(2×1) reconstruction of clean Si(001), band of the Ge-Si stretch of SiH2 bonded to Cl and Ge (mixed with the motion of the slab's own bonds; one mode per cell) at the reacting site after the step SiH3Cl(g) → SiH2Cl* + H* (at the two atoms of one dimer (bare Si and bare Ge)), 2.4 nm² cell | PBEsol (remark: not checked against measurements; the product may have lower forms) | infrared band strength per cell for out-of-plane polarisation 0.2 km/mol